First-principles data

1. ordered Mg0.5Zn0.5O, (001)-oriented slab, ≈9-Å-thick layer, film plane {100} in the underlying cubic frame, outermost Zn exchanged for Sn: vdW-DF2 electron affinity 2.66 eV
2. Ag2AlInO4 (P-31m): HSEsol calculated bandgap energy 2.24 eV
3. WSiC2 (P63mc), neutral vacancy on the Si sublattice (V_Si), pure-element reservoirs, 32-atom supercell: SevenNet-l3i5 (machine-learned potential) formation energy E_f 4.43 eV
4. CdV2O6 (cadmium metavanadate) (C2/m), (010) face, t_film = 3.6 Å: r²SCAN calculated min. direct gap 2.913 eV
5. rock salt lutetium monoselenide (110), t_film = 3.9 Å: PBE (remark: doubtful: it includes the strain energy of another functional's geometry) surface energy γ 0.77 J m-2
6. CuBa2O3, (001)-oriented slab, thickness ≈ 13 Å, indices referred to the ordered cell: PBEsol length of lattice vector a 3.784 angstrom, unit-cell edge length b 4.097 angstrom, nearest-neighbor distance averaged over all atoms 2.181 angstrom, distance between the outermost atomic planes 10.29 angstrom
7. Al2Ga3InN6 (Cm): WC formation energy per atom -0.93 eV per atom
8. WMo (Pmmm): PBE density of states within about 0.4 eV of the Fermi energy 0.539 states/eV per atom
9. Sr4Te3S (Pm-3m): r²SCAN bulk modulus 38 GPa
10. Sn4Cu3Au (P2/m), neutral vacancy on the Au sublattice (V_Au), pure-element reservoirs, 32-atom supercell: PBE formation energy E_f 0.85 eV
11. Zn2PBr (P3m1), Si incorporated on the P sublattice (Si_P), 1-in-9 replacement: PET-MAD-S 1.6 (machine-learned potential) substitution energy 2.11 eV
12. InSc2Y2N5 (C2/m): PBEsol formation energy per atom -1.52 eV per atom
13. PdNiGe2 (100) (Pmn21), t_film = 7.0 Å: r²SCAN surface energy γ 1.35 J m-2
14. Ag3Cu3Sn2 (Pmm2), neutral Sn vacancy (site 2 of 2), under -0.75% of biaxial strain in the (100) plane (on the ordered crystal's own axes), 32-atom cell, from the pure elements: SevenNet-l3i5 (machine-learned potential) (remark: doubtful: it relaxed to a cell whose proportions differ from the given one's by over 8%) formation energy E_f 1.13 eV
15. Sn2GeSe6 (C2/m), 2D form, 3L: revTPSS electron affinity 5.53 eV
16. ordered H2Mg0.5Cd0.5O2 (C2/m), 2D form, 2L: PBE+D3(BJ) effective mass of electrons 0.45 m₀
17. Ta2ScLaO8 (Cm), neutral O interstitial (O_i), calculated in a cell of 24 atoms: PBE largest displacement magnitude among host-lattice atoms 0.755 angstrom
18. Si6C5Ge (P1), Sb incorporated on the Ge sublattice (Sb_Ge), 1-in-4 replacement: r²SCAN (remark: doubtful: it includes the strain energy of another functional's geometry) substitution energy 2.58 eV
19. Ti6BGaSi (P-6): PBEsol (remark: doubtful) density of states within about 0.4 eV of the Fermi energy 0.901 states/eV per atom
20. bulk Janus 3R-MoSSe, 2D form, 4L: LDA (remark: doubtful) workfunction 5.76 eV
21. MnFe3Co4B4 (Amm2): PET-OMat-S (machine-learned potential) speed of sound (shear waves, polycrystal) 4.005 km s⁻¹, elastic Debye temperature θD 640.6 K
22. Ti2TaVSi8 (C222): r²SCAN (remark: doubtful: it includes the strain energy of another functional's geometry) ΔE_mix vs. F222 TiVSi4 and F222 TiTaSi4 2.213 meV atom⁻¹
23. TaWMo (Cmmm), (010) surface, 20.3 Å film: PBE workfunction 4.58 eV
24. Cd3ZnTe2Se2 (Cmm2): PBE calculated widest gap in the density of states around EF 0.452 eV, calculated E_LUMO − E_HOMO 0.452 eV
25. GaAlN2 (Pmc21), Si substituting for Ga, 1 in 8: revTPSS (remark: doubtful: it includes the strain energy of another functional's geometry) substitution energy 0.58 eV
26. ordered Ge0.4Si0.6 (110) (C2/m), 7.7 Å film with H-terminated surfaces: RPBE (remark: doubtful: it includes the strain energy of another functional's geometry) γ (relative to bulk and molecular H2) 0.143 J m-2
27. Fe2MnSi (110) (Fm-3m), t_film = 5.8 Å: MACE-MPA-0 (machine-learned potential) surface energy γ 2.22 J m-2
28. filled skutterudite Fe4LaP12, neutral La antisite on the Fe site (La_Fe), pure-element reservoirs, 34-atom supercell: MACE-MPA-0 (machine-learned potential) formation energy E_f 3.30 eV
29. Be4NiSi (F-43m), Ge substituting for Si, 1 in 8: PBEsol substitution energy 0.58 eV
30. pyrite-type palladium diselenide (111), t_film = 10.9 Å: PBEsol (remark: doubtful: it includes the strain energy of another functional's geometry) surface energy γ 0.74 J m-2
31. ordered ZnS0.5Se0.5 (11-20) (P3m1), t_film = 5.9 Å: HSE06+D3(BJ)-ATM calculated bandgap energy 3.40 eV
32. Al3Ru2Ni (P-3m1): PBE ρ0 × λ (∥ c) 17.71 10⁻¹⁶ Ω m², ΔE_mix vs. Pm-3m RuAl and Pm-3m NiAl -57.67 meV atom⁻¹